{"formula": "silicon (001) (clean, 2x1 reconstruction)", "case": "band of the umbrella of SiH3 bonded to Sn (one mode per cell) at the reacting site after the step SiH4(g) → SiH3* + H* (at the two atoms of one dimer (bare Si and bare Sn)), 2.4 nm² supercell", "xc": "rev-vdW-DF2", "remark": "not checked against measurements; the product may have lower forms", "IR band intensity per simulation cell (electric field along the surface normal) [km/mol]": 150}
{"formula": "Ge(100)-(2×1):H with one H bonded to each Ge of every dimer", "case": "band of the bend of GeH bonded to three Ge (2 modes per cell) at the reacting site before the step Ge-H* + SiMe3(NMe2) → Ge-NMe2* + SiHMe3, 1.3 nm² supercell", "xc": "r2SCAN+rVV10", "remark": "not checked against measurements; this method's intensities are noisy on Si and Ge, and weak ones by twofold or more", "IR band intensity per simulation cell (electric field along the surface normal) [km/mol]": 0.1}
{"formula": "Ru(0001) with no preadsorbed species", "case": "band of the B-Cl stretch of Cl bonded to B and Ru (mixed with the Ru-B stretch of B bonded to two Cl and three Ru; one mode per cell) at the reacting site after the step BCl3 → BCl2* + Cl*, 1.0 nm² supercell", "xc": "r2SCAN+rVV10", "remark": "not checked against measurements; the product may have lower forms", "IR band intensity per simulation cell (electric field along the surface normal) [km/mol]": 21}
{"formula": "(101)-oriented alpha-cristobalite SiO2 with 4.9 Q3 Si-OH surface sites per nm²", "case": "band of the O-H stretch of weakly hydrogen-bonded OH bonded to Si (the higher in wavenumber of 2 such; one mode per cell) at the reacting site after the step Hf-O-H* + HfCl4 → Hf-O-HfCl3* + HCl (earlier: HfCl4 binds at O-H and loses Cl as HCl, then H2O replaces the grafted group's Cl with OH, releasing HCl (three times)), 1.6 nm² supercell", "xc": "r2SCAN+rVV10", "remark": "not checked against measurements; the product may have lower forms", "IR band intensity per simulation cell (electric field along the surface normal) [km/mol]": 160}